DFT results

## amorphous Ga-Zn oxide (Ga:Zn = 1:5), Zn atom (bonded to 5 O; 3.20 Å from the defect) at interstitial H (charge -1; as H on metal; nearest metals Zn at 1.6 Å, Zn at 1.8 Å, Zn at 3.0 Å, Zn at 3.0 Å and Zn at 3.2 Å)
LAK on r2SCAN geometries results
remark: such values missed their lab check; a learned potential made the glass; usually not the lowest form at this charge
⁶⁷Zn quadrupole coupling C_Q (eQV_zz/h): -10.2 MHz

## a-InZnO (In:Zn = 1:3), Zn atom (bonded to 4 O; 2.93 Å from the defect) at an O vacancy holding one H (charge -1; as H on metal; the missing O was bonded to 3 In and 1 Zn; nearest metals In at 1.6 Å, In at 2.0 Å, Zn at 2.3 Å, In at 2.7 Å and In at 3.6 Å)
DFT (r2SCAN) results
remark: such values missed their lab check; a learned potential made the glass; it may ionize in a larger cell; metals trap two of the electrons, and in HSE06 such forms are almost never as stable as charge +1
⁶⁷Zn quadrupole coupling C_Q (eQV_zz/h): -22.7 MHz
EFG tensor asymmetry: 0.85

## a-In–Ga–Zn–O with cation ratio In:Ga:Zn = 2:1:3, Zn atom (bonded to 4 O; 3.56 Å from the defect) at an O vacancy holding two H (charge 0; as two H on metals; the missing O was bonded to 2 In and 2 Zn; nearest metals In at 2.2 Å, In at 2.2 Å, Zn at 2.4 Å, Zn at 3.1 Å and Zn at 3.1 Å)
HSE06 on r2SCAN geometries results
remark: such values missed their lab check; a learned potential made the glass
⁶⁷Zn quadrupole coupling C_Q (eQV_zz/h): 22.8 MHz

## a-In–Ga–Zn–O with cation ratio In:Ga:Zn = 1:1:4, Zn atom (bonded to 4 O at 1.93 to 2.02 Å), pristine, quenched model 6
LAK on r2SCAN geometries results
remark: such values missed their lab check; a learned potential made the glass
⁶⁷Zn quadrupole coupling C_Q (eQV_zz/h): 12.0 MHz

## amorphous Ga-Zn oxide (Ga:Zn = 2:1), Zn atom (bonded to 4 O at 1.95 to 2.19 Å), defect-free, quenched sample 8
r2SCAN with semicore states results
remark: such values missed their lab check; a learned potential made the glass
⁶⁷Zn quadrupole coupling C_Q (eQV_zz/h): 27.4 MHz

## a-In–Ga–Zn–O with cation ratio In:Ga:Zn = 1:1:2, Zn atom (bonded to 4 O; 2.90 Å from the defect) at interstitial H (charge +1; as a hydroxyl; nearest metals Ga at 2.5 Å, In at 2.7 Å, Zn at 2.7 Å, Zn at 2.7 Å and Zn at 2.9 Å)
DFT (r2SCAN) results
remark: such values missed their lab check; a learned potential made the glass
⁶⁷Zn quadrupole coupling C_Q (eQV_zz/h): 27.9 MHz
EFG tensor asymmetry: 0.30

## a-InZnO (In:Zn = 1:2), Zn atom (bonded to 4 O at 1.95 to 2.06 Å), pristine, quenched model 7
r2SCAN with semicore states results
remark: such values missed their lab check; a learned potential made the glass
⁶⁷Zn quadrupole coupling C_Q (eQV_zz/h): 18.7 MHz

## a-InZnO (In:Zn = 5:1), Zn atom (bonded to 4 O; 3.94 Å from the defect) at an O vacancy holding two H (charge +2; as one H on metal and a hydroxyl; the missing O was bonded to 2 In and 1 Zn; nearest metals Zn at 1.9 Å, In at 2.3 Å, In at 2.5 Å, Zn at 2.7 Å and In at 3.4 Å)
LAK on r2SCAN geometries results
remark: such values missed their lab check; a learned potential made the glass; the sign means little, as η is near 1
⁶⁷Zn quadrupole coupling C_Q (eQV_zz/h): 23.4 MHz

## a-GaZnO (Ga:Zn = 5:1), Zn atom (bonded to 4 O; 3.26 Å from the defect) at an O vacancy with one H 2.1 Å away (charge -1; as H on metal; the missing O was bonded to 3 Ga; the metals nearest to the vacant site are Ga at 1.5 Å, Ga at 1.6 Å, Ga at 2.1 Å, Ga at 3.2 Å and Zn at 3.3 Å)
LAK on r2SCAN geometries results
remark: such values missed their lab check; a learned potential made the glass; metals trap two of the electrons
⁶⁷Zn quadrupole coupling C_Q (eQV_zz/h): -13.7 MHz

## amorphous In-Ga-Zn oxide (In:Ga:Zn = 1:3:6), Zn atom (bonded to 4 O; 3.75 Å from the defect) at an O vacancy (charge 0; the missing O was bonded to 2 Ga and 1 Zn; nearest metals Ga at 1.0 Å, Ga at 2.0 Å, Zn at 2.4 Å, Zn at 3.1 Å and Zn at 3.6 Å)
LAK on r2SCAN geometries results
remark: such values missed their lab check; a learned potential made the glass
⁶⁷Zn quadrupole coupling C_Q (eQV_zz/h): 18.4 MHz

## a-GaZnO (Ga:Zn = 1:2), Zn atom (bonded to 4 O; to 5 O without the defect; 2.66 Å from the defect) at an O vacancy (charge +2; the missing O was bonded to 1 Ga and 3 Zn; nearest metals Zn at 2.1 Å, Ga at 2.3 Å, Zn at 2.5 Å, Zn at 2.7 Å and Zn at 2.9 Å)
DFT (r2SCAN) results
remark: such values missed their lab check; a learned potential made the glass; includes a lasting rearrangement of the glass; the sign means little, as η is near 1
⁶⁷Zn quadrupole coupling C_Q (eQV_zz/h): -24.5 MHz
EFG tensor asymmetry: 0.94

## a-GaZnO (Ga:Zn = 1:1), Zn atom (bonded to 4 O; 2.46 Å from the defect) at interstitial H (charge -1; as a hydroxyl; nearest metals Zn at 2.5 Å, Ga at 2.5 Å, Zn at 2.5 Å, Ga at 2.6 Å and Ga at 3.0 Å)
DFT (r2SCAN) results
remark: such values missed their lab check; a learned potential made the glass; metals trap two of the electrons; includes a lasting rearrangement of the glass; the sign means little, as η is near 1
⁶⁷Zn quadrupole coupling C_Q (eQV_zz/h): 22.4 MHz
EFG tensor asymmetry: 0.94

## amorphous In-Ga-Zn oxide (In:Ga:Zn = 3:2:1), Zn atom (bonded to 4 O; 2.52 Å from the defect) at interstitial H (charge +1; as a hydroxyl; nearest metals Zn at 2.4 Å, Ga at 2.5 Å, Zn at 2.5 Å, In at 2.9 Å and In at 3.1 Å)
LAK on r2SCAN geometries results
remark: such values missed their lab check; a learned potential made the glass
⁶⁷Zn quadrupole coupling C_Q (eQV_zz/h): 14.3 MHz

## a-In–Ga–Zn–O with cation ratio In:Ga:Zn = 1:4:1, Zn atom (bonded to 4 O; 3.55 Å from the defect) at an O vacancy (charge +2; the missing O was bonded to 1 In, 1 Ga and 1 Zn; nearest metals Ga at 2.0 Å, Zn at 2.3 Å, In at 2.8 Å, Ga at 3.1 Å and Zn at 3.1 Å)
DFT (r2SCAN) results
remark: such values missed their lab check; a learned potential made the glass; includes a lasting rearrangement of the glass; the sign means little, as η is near 1
⁶⁷Zn quadrupole coupling C_Q (eQV_zz/h): -20.2 MHz
EFG tensor asymmetry: 0.97

## a-In–Ga–Zn–O with cation ratio In:Ga:Zn = 1:3:2, Zn atom (neighbours O at 1.94, 1.95 and 2.05 Å; H at 1.76 Å; nearest metal Zn at 2.62 Å; 1.76 Å from the defect) at an O vacancy holding two H (charge +2; as one H on metal and a hydroxyl; the missing O was bonded to 1 Ga and 3 Zn; nearest metals Zn at 1.8 Å, Zn at 1.9 Å, Ga at 2.2 Å, Zn at 2.9 Å and Ga at 3.3 Å)
LAK on r2SCAN geometries results
remark: such values missed their lab check; a learned potential made the glass; the sign means little, as η is near 1
⁶⁷Zn quadrupole coupling C_Q (eQV_zz/h): -17.0 MHz
EFG tensor asymmetry: 0.91

## a-InZnO (In:Zn = 1:1), Zn atom (bonded to 4 O; 3.18 Å from the defect) at interstitial H (charge -1; as a hydroxyl; nearest metals Zn at 2.5 Å, Zn at 2.6 Å, Zn at 2.7 Å, In at 2.9 Å and Zn at 3.2 Å)
LAK on r2SCAN geometries results
remark: such values missed their lab check; a learned potential made the glass; it may ionize in a larger cell; metals trap two of the electrons, and in HSE06 such forms are almost never as stable as charge +1
⁶⁷Zn quadrupole coupling C_Q (eQV_zz/h): 20.2 MHz